{"compound": "I4/mmm SnF4(001)/R3m InSe(0001) heterointerface", "method": "r²SCAN+rVV10 with HSE06 band edges", "valence band discontinuity ΔE_v (positive if higher in SnF4) [eV]": -5.43, "conduction band discontinuity ΔE_c (positive if higher in SnF4) [eV]": -1.01}